formula, symmetry, method, result
In2AlO4, Cmcm, r²SCAN, net magnetic moment 0.0 μB/atom
Ni8Be3AlSi4, "R3, #146", r²SCAN, density 6.35 g/cm³; energy above competing phases 15 meV/atom; cohesive energy 4.95 eV/atom; states at Fermi level 0.15 per eV per atom